DFT results

1. ordered Na$_{0.5}$Li$_{0.5}$Si$_{2}$N$_{3}$ [#8]: LDA (remark: doubtful: it includes the strain energy of another functional's geometry) alloy formation enthalpy from the Cmc21 parent compounds NaSi$_{2}$N$_{3}$ and LiSi$_{2}$N$_{3}$ 12.41 meV/atom